compound & space group & system & functional & remark & result \\
\hline
tetragonal Pr2Fe2O3Se2 & I4/mmm & - & r²SCAN & - & mean density of states in a window of roughly ±0.2 eV centred on EF 0.290 states/eV per atom; spin polarization near EF -62.62 %; maximum atom-resolved spin moment 3.291 μB \\
Au8Li & I4/mmm & - & r²SCAN & - & mean density of states in a window of roughly ±0.2 eV centred on EF 0.272 states/eV per atom \\
cubic NaHg & Pm-3m & - & rSCAN & - & mean density of states in a window of roughly ±0.2 eV centred on EF 0.405 states/eV per atom; avg. Fermi velocity vF 10.81 10⁵ m/s \\
hexagonal NbAl2 & P6_422 & constrained to the WAl2 lattice & HSE & - & mean density of states in a window of roughly ±0.2 eV centred on EF 0.494 states/eV per atom \\
tetragonal YMnCuAs2 & I-4m2 & - & r²SCAN & not the ground state; doubtful: it relaxed to a cell whose proportions differ from the given one's by over 8% & mean density of states in a window of roughly ±0.2 eV centred on EF 0.570 states/eV per atom; spin polarization near EF -35.72 %; maximum atom-resolved spin moment 3.910 μB \\
W3SiC & Cmcm & - & rVV10 & - & mean density of states in a window of roughly ±0.2 eV centred on EF 0.669 states/eV per atom \\
orthorhombic CoNi5 & Amm2 & - & HSE & - & mean density of states in a window of roughly ±0.2 eV centred on EF 0.353 states/eV per atom; spin polarization near EF -42.48 %; maximum atom-resolved spin moment 2.171 μB \\
tetragonal TaTi3 & I4/mmm & - & WC & - & mean density of states in a window of roughly ±0.2 eV centred on EF 1.559 states/eV per atom; avg. Fermi velocity vF 3.055 10⁵ m/s \\
AuCu2GaS4 & I-42m & +2% biaxial strain in the (001) plane, other dimensions held & GGA-PBEsol & - & mean density of states in a window of roughly ±0.2 eV centred on EF 0.660 states/eV per atom; elastic strain energy 8.175 meV per atom; mean in-plane normal stress in the tension-positive convention 3.418 GPa \\
tetragonal Sc2Ir3PdSi4 & P-4m2 & constrained to the La2Ir3PdSi4 lattice & r²SCAN & - & mean density of states in a window of roughly ±0.2 eV centred on EF 0.508 states/eV per atom; G_Hill 27.20 GPa; isotropic Young's modulus in the Voigt–Reuss–Hill (VRH) scheme 74.74 GPa; elastic stiffness constant C11 148.1 GPa; elastic stiffness constant C12 47.01 GPa; elastic stiffness constant C13 87.08 GPa \\
trigonal RuIr & P-3m1 & - & rev-vdW-DF2 & doubtful: the average over energy may be far from the value at the Fermi level itself, and can even change the other way & mean density of states in a window of roughly ±0.2 eV centred on EF 0.891 states/eV per atom \\
Ti2Mo2AgCu3 & P4mm & - & SG4 & - & mean density of states in a window of roughly ±0.2 eV centred on EF 1.019 states/eV per atom \\
cubic Ni3Si (trinickel silicide) & Fm-3m & constrained to the Mn3Si lattice & AM05+SOC & - & mean density of states in a window of roughly ±0.2 eV centred on EF 0.689 states/eV per atom; maximum atom-resolved spin moment 0.001 μB \\
tetragonal Hf5Fe4Au & P4/mmm & constrained to the Ti5Fe4Au lattice & r²SCAN & - & mean density of states in a window of roughly ±0.2 eV centred on EF 0.370 states/eV per atom \\
hexagonal Sr2NiCuAs2 & P-6m2 & - & HSE & - & mean density of states in a window of roughly ±0.2 eV centred on EF 0.203 states/eV per atom \\
Sr2Pd4ZnSi3 & P-4m2 & - & HSE & - & mean density of states in a window of roughly ±0.2 eV centred on EF 0.411 states/eV per atom \\